AlScYLaO$_{6}$ [R3], +2.4% biaxial strain in the (10-10) plane, other dimensions held by PET-MAD-S 1.6 (machine-learned potential) => E(ε) − E(0) 14.38 meV atom⁻¹, half-trace of the in-plane stress tensor (compression negative) 7.691 GPa
ordered Hf$_{0.25}$Zr$_{0.5}$Ti$_{0.25}$O$_{2}$ [Pmm2] by DFT-PBE => directional harmonic mean hole mass ⟨1/m$_{h}$*⟩⁻¹ 1.502 m_e
Bi$_{4}$ZrGd [Pnnm] by PBE+U => total magnetic moment per atom 1.19 μB/atom
Au$_{2}$Ag [Immm], -3% biaxial strain in the (001) plane by DFT-PBEsol => DOS near E$_{F}$ (about ±0.2 eV) 0.279 states/eV per atom, Fermi velocity averaged over the Fermi surface 11.76 10⁵ m/s, E(ε) − E(0) 18.49 meV atom⁻¹, half-trace of the in-plane stress tensor (compression negative) -5.441 GPa